First-principles data

According to r2SCAN+rVV10//rev-vdW-DF2, the formation of Ta(NH2)Cl2* and CH4* from Ta(CH3)(NH2)Cl2* and H* on the nitrogen-terminated (10-11) facet of ε-TaN (remark: this method puts whole depositions too far uphill) has a reaction energy with each species adsorbed separately of 0.46 eV. At the rev-vdW-DF2 level, the CH3N(CH2)NH2 + O → CH3N(CH)NH2 + OH reaction with all species adsorbed on Ru(0001) (remark: not checked against measurements) shows a reaction energy with each species adsorbed separately of 0.56 eV. According to r2SCAN+rVV10//rev-vdW-DF2, the reaction cyclo[CH2CH2CHCHCH]* → CpH* + H* on Si-terminated HfSi(210) (axes b < c < a) (remark: not checked against measurements) has a reaction energy with each species adsorbed separately of 0.05 eV. According to RPBE//rev-vdW-DF2, the surface reaction cyclo[CH(SiH3)CHCHCHCH](ads) → Cp(ads) + SiH3(ads) on Si-terminated PtSi(011) in the b < a < c setting (remark: not checked against measurements) has a reaction energy with each species adsorbed separately of -0.12 eV. According to optB88-vdW//rev-vdW-DF2, *CH3CH(CH3)NC(CH3)NC(CH3)2O → *CH3CH(CH3)NC(CH3)NC(CH3)CH3 + *O over Cu(111) (remark: not checked against measurements) has a reaction energy with each species adsorbed separately of 0.93 eV. According to optB88-vdW//rev-vdW-DF2, CH3CHCH* dissociation to CH3CCH* + H* on Ni-terminated δ-Ni2Si(100) (cell axes ordered b < a < c) (remark: not checked against measurements) has a reaction energy with each species adsorbed separately of 0.49 eV. At the r2SCAN+rVV10//rev-vdW-DF2 level, the decomposition of surface-bound O3 to surface-bound O2 and O on Rh(111) with 4.0 coadsorbed Cl atoms per nm² (1.01 nm² cell) (remark: not checked against measurements; an adsorbed state may be short-lived; it may split as it lands; the slab's lower magnetic state isn't used) shows a reaction energy with each species adsorbed separately of -2.39 eV. According to r2SCAN+rVV10//rev-vdW-DF2, the reaction Ru(cyclo[CCHCHCHCHCH])(chd)* → Ru(chd)* + cyclo[CCHCHCHCHCH]* on Al-terminated RuAl(100) (chd: 1,3-cyclohexadiene) (remark: this method puts whole depositions too far uphill) has a reaction energy with each species adsorbed separately of 0.34 eV.